Computed values

| crystal | space group | lab value | method | remark | formation energy per atom [eV/atom] |
|---|---|---|---|---|---|
| ε-tantalum nitride | P-62m | TaN (phase not stated): formation enthalpy = -1.26 eV/atom (298 K) | RPBE | doubtful: it includes the strain energy of another functional's geometry | -0.99 |